Calculated properties

MoRu3 (P63/mmc), (10-11) surface, ending in 2 Ru over MoRu by r2SCAN meta-GGA → outward shift δz of outer Ru atoms with respect to mid-slab -0.14 Å
Ba2NdSbO6 (R-3), Vac_Sb, in the growth that favours it most by r2SCAN with HSE06 band edges (remark: further charges may be stable) → defect formation energy ΔHD,q (q = -3, EF = EV) 13.98 eV, defect formation energy ΔHD,q (q = -5, EF = EV) 19.12 eV
LaMgCuP2 (P3m1), (11-20) surface, ending in LaMgCuP2 over LaMgCuP2 by r2SCAN meta-GGA → azimuthally averaged tensile surface stress 0.5 N/m
BaNiIn (P21/m) by r2SCAN+rVV10 → interlayer d-spacing of the bulk 7.87 Å, shortest interlayer contact 4.36 Å